Calculated properties

Crystal; System; Method; Remark; Result
GaAlAs2 (P-4m2) with Be on 6.25% of the Al sites (6.8×10²⁰ cm⁻³); ordered alloy, periodic array of neutral dopants, at the undoped r2SCAN lattice, no spin-orbit coupling; TASK on r²SCAN geometries; not checked against measurements; "ratio of doped to pristine band group velocity at the Fermi level, with supercell folding corrected for 1; spectral weight of the band crossing E_F after unfolding 98 %; Be character of the band at the Fermi surface 0.8 %; fraction of the band on the replaced host atom prior to doping, at the Fermi surface 0.5 %"
F-43m InSb containing 4.5×10²⁰ cm⁻³ of Al_In defects (3.12% of In sites); without spin-orbit coupling, r2SCAN+rVV10 cell size and shape kept as before doping, periodically spaced neutral dopants; HSE06 on r²SCAN geometries; not checked against measurements; "conduction electron group velocity as a fraction of the undoped band's at the filling level for one electron per dopant atom, corrected for folding by the dopant superlattice 0.99; spectral weight of the unfolded conduction band at the level corresponding to one electron per dopant 99 %; Al character of the conduction band at the Fermi level corresponding to one electron per dopant 1.0 %; projection of the pristine host conduction band onto the atom the dopant replaces, at the Fermi energy assuming one electron per dopant 1.7 %"